Computed values

[HSE06 on r2SCAN+rVV10 geometries] slab model of the orthorhombic Pbcn HfO₂ (010) surface (free-standing, 6 cation layers), indices for (a, b, c) = (4.9, 5.7, 5.2) Å, 2 H₂O(ads) per 25 Å² on each side (remark: the same calculation in r2SCAN+rVV10 missed its lab check; it may have no barrier to the lower form; only metastable): surface energy σ (mean of both faces, relative to the crystal and free H2O at 0 K) = 0.0 J/m2, ΔE per adsorbed H₂O with respect to the clean film (negative when adsorption is favored) = -1.151 eV